r2SCAN+rVV10//rev-vdW-DF2 run on N(CH3)2 adsorbed on Al/Rh-terminated RhAl(110) precovered with 4.0 Cl per nm², 1.01 nm² cell (remark: the same calculation in rev-vdW-DF2 missed its lab check on clean surfaces; the layer rearranges into a higher form than its reference, and a lower one may exist) finished: formation energy (against CH4(g), NH3(g) and H2(g)) = 1.80 eV, change in adsorption energy from the clean surface (positive if weaker) = 0.31 eV
HISS run on interstitial oxygen near the interfaces of SiO2 with the two polar faces of Al0.25Ga0.75N, 2.4 Å into the Al0.25Ga0.75N from interface 2, the N face, (000-1), of Al0.25Ga0.75N against SiO2, bonded to 2 Al + 2 Ga at charge +2, bonded to 2 Al + 1 Ga at charge -2, Fermi level at the VBM of Al0.25Ga0.75N, against O2 molecules (remark: one site in one model; includes a wider rearrangement of the stack; not converged with the cell's size; an unsure charge correction; not checked against measurements) finished: formation energy (charge -2) = 6.04 eV
DFT-HSE06 run on V_O near the Si2N2O/Si(001) interface, 2.7 Å into the amorphous Si2N2O from interface 1, site bonded to 2 Si, EF at the VBM of Si, vs. O2 molecules (remark: one site in one model; the defect moves or rebonds away from this site; not checked against measurements) finished: formation energy (charge 0) = 4.63 eV
DFT-HSE06 run on oxygen vacancy near the interface of (110)-oriented In0.5Ga0.5As with Al2O3, 1.8 Å into the amorphous Al2O3 from interface 2, the lower (110) face of In0.5Ga0.5As against Al2O3, at a site bonded to 3 Al, Fermi level at the VBM of In0.5Ga0.5As, against O2 molecules (remark: one site in one model; not checked against measurements) finished: formation energy (charge 0) = 6.33 eV
optB88-vdW//rev-vdW-DF2 run on atomic O adsorbed on Ru(0001) precovered with 4.9 C2H5 per nm², 1.02 nm² cell (remark: the same calculation in rev-vdW-DF2 missed its lab check on clean surfaces; the layer has a lower arrangement that the search missed; the search may have missed a lower arrangement of the layer) finished: formation energy (against H2O(g) and H2(g)) = -0.77 eV, change in adsorption energy from the clean surface (positive if weaker) = -0.09 eV
RPBE//rev-vdW-DF2 run on CH3O on Rh(111) in the presence of preadsorbed Cp (1.9 × 10¹⁴ cm⁻²), 1.57 nm² surface supercell (remark: the same calculation in rev-vdW-DF2 missed its lab check on clean surfaces) finished: formation energy (against CH4(g), H2O(g) and H2(g)) = 1.89 eV
optB88-vdW//rev-vdW-DF2 run on MoCp2 adsorbed on Si-terminated hexagonal MoSi2(10-11) (remark: the same calculation in rev-vdW-DF2 missed its lab check; the surface itself rearranges) finished: formation energy (against Mo(s), CH4(g) and H2(g)) = 9.63 eV
DFT-HSE06 run on an O vacancy near the interface of monoclinic ZrO2(001) on amorphous SiO2, 4.6 Å into the amorphous SiO2 from interface 2, at a site bonded to 2 Si, Fermi level at the VBM of monoclinic ZrO2, against O2 molecules (remark: one site in one model; not checked against measurements) finished: formation energy (charge +1) = 4.29 eV, formation energy (charge 0) = 5.65 eV
RPBE//rev-vdW-DF2 run on adsorbed cyclo[C(CH2CH3)CH2CH2CH2CH2] on the Al-terminated Ni2Al3(10-11) surface (remark: the same calculation in rev-vdW-DF2 missed its lab check) finished: formation energy (against CH4(g) and H2(g)) = 6.29 eV
rev-vdW-DF2 run on CHOH adsorbed on the Mo(110) surface precovered with 2.7 × 10^14 N(CH3)2/cm², 1.12 nm² surface supercell (remark: this method missed its lab check on clean surfaces) finished: formation energy (against CH4(g), H2O(g) and H2(g)) = 0.95 eV
RPBE//rev-vdW-DF2 run on Cu(hfac) adsorbed on Al/Cu-terminated η2-CuAl(001) (axes b < c < a), hfac: hexafluoroacetylacetonate (remark: the same calculation in rev-vdW-DF2 missed its lab check) finished: formation energy (against Cu(s), H2O(g), CH4(g), HF(g) and H2(g)) = 10.12 eV
DFT-r2SCAN run on F on O's site in amorphous Ga-Zn oxide (Ga:Zn = 1:1), at an O site originally bonded to Ga at 1.92 Å, Ga at 1.96 Å, Zn at 2.00 Å, Zn at 2.21 Å, Fermi level at the conduction band minimum, against ½F2 and ½O2 (remark: a learned potential made the glass; not checked against measurements; one site in one model) finished: formation energy (charge -1) = 0.58 eV